Computed values

When tetragonal Co₃Si [I4/mcm] is calculated with PBEsol, the density of states N(E) averaged over approximately EF ± 0.4 eV is 1.322 states/eV per atom, the spin polarization ratio near the Fermi energy is -20.72 % and the largest atomic spin magnetic moment is 0.693 μ_B.

When BaScO3 [Pm-3m] is calculated with TM, the density of states N(E) averaged over approximately EF ± 0.4 eV is 1.010 states/eV per atom.

When Cu at the Mo position (CuMo) in A15 SnMo₃ [Pm-3n] (1 in 24) is calculated with vdW-DF2, the density of states N(E) averaged over approximately EF ± 0.4 eV is 0.699 states/eV per atom.

When Nb2WAlC2 [P3m1] is calculated with HSE06, the density of states N(E) averaged over approximately EF ± 0.4 eV is 0.344 states/eV per atom.

When Zn at the Ga position (ZnGa) (next to 6 Ga, 6 Pd and 1 Pt) in rhombohedral Ga₄Pd₃Pt [R3] (1 in 16) is calculated with r2SCAN+SOC (remark: doubtful: the k-mesh, or the interpolation on it, may be too coarse), the density of states N(E) averaged over approximately EF ± 0.4 eV is 0.304 states/eV per atom.

We ran MS-PBEl on monoclinic GaPdCaSr [C2] and found that its density of states N(E) averaged over approximately EF ± 0.4 eV is 0.604 states/eV per atom.

When Te at the As position (TeAs) in NaCl-type InAs (1 in 16) is calculated with SCAN (remark: doubtful), the density of states N(E) averaged over approximately EF ± 0.4 eV is 0.536 states/eV per atom.

We ran HSE06 on Fe5PtPd4 [P4/mmm] (remark: doubtful: the cell isn't fully relaxed) and found that its density of states N(E) averaged over approximately EF ± 0.4 eV is 0.396 states/eV per atom, its spin polarization ratio near the Fermi energy is -52.15 % and its largest atomic spin magnetic moment is 3.536 μ_B.

When a neutral F vacancy defect (VF) in a sheet of Ti₂CF₂ (45-atom cell) is calculated with PBEsol, the density of states N(E) averaged over approximately EF ± 0.4 eV is 0.358 states/eV per atom.

We ran HSE06 on a neutral Si-on-Ni antisite in Ti2CoNi2Si4 [P-3m1] (36-atom cell) and found that its density of states N(E) averaged over approximately EF ± 0.4 eV is 0.183 states/eV per atom.

We ran HISS on Mo at the Ti position (MoTi) in trigonal NbTiSi [P31m] (1 in 9) and found that its density of states N(E) averaged over approximately EF ± 0.4 eV is 0.434 states/eV per atom.

When In at the Al position (InAl) in A15 AlMo₃ (25% In) is calculated with r2SCAN+rVV10, the density of states N(E) averaged over approximately EF ± 0.4 eV is 0.442 states/eV per atom.

When a neutral Nb vacancy (site 1 of 2) in SnZrNb2S8 [P3m1] (48-atom cell) is calculated with HLE17, the density of states N(E) averaged over approximately EF ± 0.4 eV is 0.305 states/eV per atom.

When a neutral Mg-on-Sc antisite defect (MgSc) in cubic Sc₆Mg₂N [Fm-3m] (36-atom cell) is calculated with r2SCAN, the density of states N(E) averaged over approximately EF ± 0.4 eV is 0.925 states/eV per atom.

We ran r2SCAN on Bi at the Ti position (BiTi) (site 1 of 3) in monoclinic Ti₅MgN₆ [C2/m] (1 in 15) and found that its density of states N(E) averaged over approximately EF ± 0.4 eV is 0.306 states/eV per atom.

When La2Rh3PtP4 [C222] is calculated with vdW-DF2, the density of states N(E) averaged over approximately EF ± 0.4 eV is 0.553 states/eV per atom.

We ran r2SCAN on Mn at the Cu position (MnCu) in tetragonal Al₄CuRh₃La₂ [P-4m2] (1 in 4) and found that its density of states N(E) averaged over approximately EF ± 0.4 eV is 0.684 states/eV per atom, its spin polarization ratio near the Fermi energy is -1.78 %, its total spin magnetic moment of the cell is 2.526 μ_B and its largest atomic spin magnetic moment is 3.678 μ_B.

When monoclinic AlSrP₂O₈ [C2/m] is calculated with r2SCAN, the density of states N(E) averaged over approximately EF ± 0.4 eV is 0.594 states/eV per atom.

We ran r2SCAN on D019 WIr3 [P63/mmc] and found that its density of states N(E) averaged over approximately EF ± 0.4 eV is 0.537 states/eV per atom.

We ran HSEsol on neutral H in an interstitial position (Hᵢ) in cubic GaRhHfMg [F-43m] (32-atom cell) and found that its density of states N(E) averaged over approximately EF ± 0.4 eV is 0.343 states/eV per atom.

When Ni at the Co position (NiCo) (next to 4 Co, 4 Cu and 4 Fe) in tetragonal Cu₃Co₃Fe₂ [P-4m2] (8.33% Ni) is calculated with WC, the density of states N(E) averaged over approximately EF ± 0.4 eV is 0.773 states/eV per atom, the spin polarization ratio near the Fermi energy is -55.99 %, the total spin magnetic moment of the cell is 40.06 μ_B and the largest atomic spin magnetic moment is 2.678 μ_B.

We ran HSE06 on GeSi5C5Sn [Pm] and found that its density of states N(E) averaged over approximately EF ± 0.4 eV is 0.059 states/eV per atom.

When a neutral Pd vacancy defect (VPd) in rhombohedral Pd₂Te₃ [R-3m] (35-atom cell) is calculated with PBEsol, the density of states N(E) averaged over approximately EF ± 0.4 eV is 0.541 states/eV per atom.

When Sr substituting for Nb in A15 Nb3Sn [Pm-3n] (1 in 24) is calculated with HSEsol, the density of states N(E) averaged over approximately EF ± 0.4 eV is 0.726 states/eV per atom.